According to r2SCAN molecular dynamics, one impact of a neutral 35 eV Ar atom on bare (110) face of W (0° off normal, aimed 0.1 Å from the center of the most open top-layer hollow, initial line of flight 1.57 and 1.73 Å from two top W atoms, T$_{sub}$ = 0 K, depth w.r.t. the uppermost host atom (+ below, − above)) (remark: one trajectory, not a mean) has a kinetic energy of the slab (at 37.9 fs) of 7.82 eV, a kinetic energy of the slab (at 78.5 fs) of 13.70 eV, a kinetic energy of the slab (at 104.1 fs) of 11.75 eV, a kinetic energy of the slab (at 127.6 fs) of 8.36 eV, a kinetic energy of the slab (at 151 fs) of 5.39 eV and a kinetic energy of the slab (at 193.1 fs) of 10.49 eV.
At the r2SCAN molecular dynamics level, one impact of a neutral 75 eV Ar atom on Si(100)-(2×1) surface with all dimers doubly occupied by Br (one per dimer atom) (normal incidence, aimed 0.1 Å from the highest atom (Br), path passing 0.10 Å from Br 2.1 Å above the top and 0.70 Å from Si at the top, slab at 0 K, depth below the host's highest atom (negative above)) (remark: one trajectory, not a mean) shows a kinetic energy of the slab (at 25 fs) of 54.38 eV, a kinetic energy of the slab (at 33.2 fs) of 58.16 eV, a kinetic energy of the slab (at 42.1 fs) of 55.08 eV, a kinetic energy of the slab (at 83.1 fs) of 33.79 eV and a kinetic energy of the slab (at 544.6 fs) of 13.05 eV.
According to r2SCAN molecular dynamics, one impact of a neutral 5 eV H atom on GaN(0001) with θ(Cl) = 3/4 ML, 1 ML being one per top Ga (θ$_{i}$ = 0°, aimed at a spot 0.1 Å from the highest-lying Ga atom, trajectory line 1.78 Å from Cl lying 1.8 Å above the top and 1.85 Å from Cl lying 1.8 Å above the top, T = 0 K, depth counted down from the host's highest atom, negative above it) (remark: one trajectory, not a mean) has a kinetic energy of the slab (at 11.8 fs) of 0.15 eV, a kinetic energy of the slab (at 14.4 fs) of 0.36 eV, a kinetic energy of the slab (at 18.7 fs) of 0.37 eV, a kinetic energy of the slab (at 20.9 fs) of 0.36 eV, a kinetic energy of the slab (at 23 fs) of 0.35 eV and a kinetic energy of the slab (at 27.2 fs) of 0.32 eV.
According to r2SCAN molecular dynamics, one impact of a neutral 25 eV Ar atom on aminated monoclinic HfO2(001), with 3.8 bridging NH2 and 3.8 bridging OH per nm², after adding 3.8 HF per nm² (incidence: normal, impact parameters: 0.12 Å (F, 0.3 Å above origin) and 1.94 Å (Hf, 0.8 Å below origin), slab temperature: 0 K, depth origin: topmost host atom, positive downward) (remark: the total energy wasn't well conserved; one trajectory, not a mean) has a kinetic energy of the slab (at 70 fs) of 8.01 eV, a kinetic energy of the slab (at 110.5 fs) of 9.12 eV, a kinetic energy of the slab (at 160 fs) of 8.10 eV, a kinetic energy of the slab (at 184 fs) of 10.68 eV, a kinetic energy of the slab (at 206.5 fs) of 10.22 eV and a kinetic energy of the slab (at 251.5 fs) of 8.19 eV.